PBEsol ΔSCF on r²SCAN+rVV10 geometries gives a surface Hf atom (bonded to 6 O, and to N of the adsorbate; 1.6 Å below the adsorbate-free surface's top heavy atom) beside the adsorbed product of the step (O)2Hf(NMe2)2* + H2O → (O)2Hf(NMe2)(OH)* + HNMe2 (earlier: Hf(NMe2)4 binds at O-H and loses NMe2 as HNMe2, then the grafted group loses NMe2 as HNMe2 to another O-H) on hydroxylated (-111) surface of monoclinic HfO2 with 2.3 terminal and 2.3 bridging OH groups per nm² (surface coverage 0.76 nm⁻²) (remark: its lab check passed, but had no case like this; the product may have lower forms; less sure for a transition metal in a compound) a ΔBE(Hf 4f7/2) vs. the substrate peak of 0.08 eV.